rev-vdW-DF2 predicts that the reaction H2* → 2 H* on Ru(0001) precovered with 1.9 dmbd per nm² (1.59 nm² cell, dmbd: 2,3-dimethylbutadiene) (remark: this method missed its lab check on clean surfaces' barriers; an adsorbed state may be short-lived) has an activation barrier from the adsorbed reactant of 0.00 eV.